First-principles data

SiSe2 (P21/c)
functional: DFT-r2SCAN
direction-averaged hole mass mh (harmonic mean): 1.220 m₀

C₁₄H₂₄Si₂ (C2/m, #12)
functional: DFT (LDA)
remark: doubtful
direction-averaged hole mass mh (harmonic mean): 2.829 m₀

Be2 S1 Te3 Zn2 (Pmm2, #25), at 0.5 GPa
functional: DFT-r2SCAN
direction-averaged hole mass mh (harmonic mean): 0.317 m₀
median of the optical transition energies: 5.544 eV

Mg1 Te4 Zn3 (P4̄3m, #215)
functional: DFT-r2SCAN
direction-averaged hole mass mh (harmonic mean): 0.275 m₀
G_VRH: 20.95 GPa
polycrystalline Young's modulus (Hill): 54.58 GPa
stiffness matrix element C11: 64.25 GPa
stiffness matrix element C12: 37.01 GPa